Simulation summary

compound; symmetry; case; functional; remark; formation energy [eV]
MgYSn2; I-42m; neutral Mg vacancy, 32-atom cell, from the pure elements; PET-MAD-S 1.6 (machine-learned potential); -; 1.04
Mo2Zn9Al3; P-3m1; neutral Al-on-Mo antisite, 42-atom cell, from the pure elements; vdW-DF-cx; doubtful: it includes the strain energy of another functional's geometry; 2.06
Mg2AsPO7; Cm; neutral O vacancy (site 5 of 5), 55-atom supercell, referenced to the pure elements; PBEsol; -; 2.50
SrAuBi; F-43m; neutral Sr vacancy, 24-atom supercell, referenced to the pure elements; PET-MAD-S 1.6 (machine-learned potential); -; 3.30
Cd8S3Se5; P3m1; neutral Cd vacancy (site 5 of 8), 48-atom cell, from the pure elements; r2SCAN+D3(BJ)-ATM; doubtful: it includes the strain energy of another functional's geometry; 4.05
Ba2Mg2Sb2O; P6_3/mmc; neutral Ba vacancy (6-fold site), 42-atom supercell, referenced to the pure elements; PBEsol; -; 4.93
Ta3Nb2TiC6; P-1; neutral C vacancy (next to 2 Nb, 3 Ta and 1 Ti), 24-atom supercell, referenced to the pure elements; PET-OMat-S (machine-learned potential); -; 0.33
ordered HfS0.5Se1.25Te0.25; P3m1; neutral Se on the S site (site 2 of 2), 48-atom supercell, referenced to the pure elements; MS0; doubtful: it includes the strain energy of another functional's geometry; 0.45
Si4C; C2/m; neutral C vacancy, 30-site supercell, μ_Si at the Si-rich limit; PET-MAD-S 1.6 (machine-learned potential); -; 1.23
YPt9Ga2; P4/mmm; neutral H at an interstitial site, 24-atom supercell, referenced to the pure elements; SevenNet-l3i5 (machine-learned potential); -; 0.42
Mn2IrCo2PtGa2; P-4m2; neutral Ir on the Co site (site 2 of 2), 32-atom supercell, referenced to the pure elements; r2SCAN+rVV10; -; -0.38
Ba3Sr3Ca8; P-1; neutral Ba on the Ca site (next to 4 Ba, 6 Ca and 2 Sr), 28-atom supercell, referenced to the pure elements; r2SCAN+SOC; doubtful: it includes the strain energy of another functional's geometry; 0.10
YPt5As; P4/mmm; neutral Y vacancy, 28-atom supercell, referenced to the pure elements; PET-OMAD-S (machine-learned potential); -; 5.47
Mo2CSi; P-6m2; neutral H at an interstitial site, 36-atom supercell, referenced to the pure elements; MACE-MPA-0 (machine-learned potential); doubtful: it relaxed to a cell whose proportions differ from the given one's by over 8%; 0.07
MoPt7; I4/mmm; neutral Pt on the Mo site, 40-site supercell, μ_Pt at the Pt-rich limit; PET-MAD-S 1.6 (machine-learned potential); -; -0.50
Co7Al; Fm-3m; neutral Al vacancy, 32-site supercell, μ_Al at the Al-rich limit; PET-OMat-S (machine-learned potential); -; 2.58